Computed values

We ran DFT (r2SCAN) on a Ti atom (bonded to 3 O at 1.85 to 2.14 Å and 4 N at 2.20 to 2.42 Å; 0.6 Å outside the electrode's outer plane) in a stack of monoclinic HfO2(010) between TiN(001) electrodes with 7.5 more O per nm² (remark: one small model of the interface) and found that its Bader partial charge q of titanium (ground state) is 2.16 e.

We ran rev-vdW-DF2 on SiClOCH<sub>3</sub>(ads) on NbSi<sub>2</sub>(10-12) with Si termination and found that its d_Si–Cl of the adsorbed species is 2.08 angstrom.

We ran r2SCAN molecular dynamics on one impact of a neutral 25 eV H atom on a-SiO<sub>2</sub> surface at a free OH coverage of 1.4 per nm² (incident along the normal, aimed at a point 0.1 Å from the highest Si atom, on a line that passes 1.28 Å from O at the top and 1.96 Å from H 0.1 Å above the top, slab at 0 K, depths below the host's highest atom, negative above it) (remark: the pseudopotentials make the closest collision's repulsion too low; one trajectory, not a mean; a learned potential made the glass) and found that its r(projectile–nearest atom) at t = 5.7 fs is 1.12 angstrom, its r(projectile–nearest atom) at t = 6.8 fs is 1.69 angstrom, its r(projectile–nearest atom) at t = 7.7 fs is 2.08 angstrom, its r(projectile–nearest atom) at t = 8.7 fs is 2.57 angstrom and its r(projectile–nearest atom) at t = 9.7 fs is 3.11 angstrom.

We ran r2SCAN ΔSCF on r2SCAN+rVV10 geometries on a C atom (bonded to 3 H and C) of intact adsorbed BuNH2 on hydroxylated (-111) surface of monoclinic HfO<sub>2</sub> with 2.3 terminal and 2.3 bridging OH groups per nm² (adsorption density 0.76 nm⁻²) (remark: its lab check passed, but had no case like this) and found that its C 1s binding energy (referenced to the vacuum level of the adsorbate-free surface, calibrated to one measured line) is 290.13 eV.